Computed values

[G₀W₀@r2SCAN, with spin-orbit coupling where it matters, at 300 K] Rb2BiTaO6 (Fm-3m): DOS mass of electrons mde from G0W0 quasiparticle bands = 0.56 m_0
[G₀W₀@r2SCAN, with spin-orbit coupling where it matters, at 300 K] GaSiS (R-3m), start: r²SCAN, carriers: electrons: DOS mass of electrons mde from G0W0 quasiparticle bands = 0.21 m_0
[G₀W₀@r2SCAN, with spin-orbit coupling where it matters, at 300 K] Na₂BiNbO₆ (P2₁/c), start: r²SCAN, carriers: electrons: DOS mass of electrons mde from G0W0 quasiparticle bands = 0.57 m_0
[G₀W₀@r2SCAN, with spin-orbit coupling where it matters, at 300 K] Mg2SnO4 (P4122), start: r²SCAN, carriers: electrons: DOS mass of electrons mde from G0W0 quasiparticle bands = 0.33 m_0
[G₀W₀@r2SCAN, with spin-orbit coupling where it matters, at 300 K] CaV₂O₆ (I4mm): DOS mass of electrons mde from G0W0 quasiparticle bands = 1.93 m_0
[G₀W₀@r2SCAN, with spin-orbit coupling where it matters, at 300 K] CdPdO₃ (R-3), start: r²SCAN, carriers: electrons: DOS mass of electrons mde from G0W0 quasiparticle bands = 5.60 m_0